NaSbS (#11) was studied in MACE-MPA-0 (machine-learned potential) (remark: without LO-TO splitting), where its top zone-centre optical mode equals 343 cm^-1. ScRhAg2 (I4/mmm) was studied in MS2, where its mean density of states in a window of roughly ±0.2 eV centred on E$_F$ equals 0.369 states/eV per atom and its Fermi velocity averaged over the Fermi surface equals 4.866 10⁵ m/s.